Simulation summary

Calculations on thermal ALD of Ir on Ir(100) from Ir(cod)Cp, then O3, then H2 (doses: 10 Pa for 2 s then 100 Pa for 10 s then 100 Pa for 10 s, with 5 s purges, cod: 1,5-cyclooctadiene) with a mean-field microkinetic model on rev-vdW-DF2 (worse than guessing on published processes) (remark: this model missed its lab check; the model has no sink for the precursor's carbon, so any that stays limits growth; no sign that the precursor is stable; the precursor may go on decomposing, so the real window may end far lower; the film may be impure; near this end, the outcome rests on a by-product's vapour pressure, which is very unsure; near this end, etching may be this functional's error) yield a high-temperature end of the ALD window for a scan from 50 to 400 °C of 350 °C.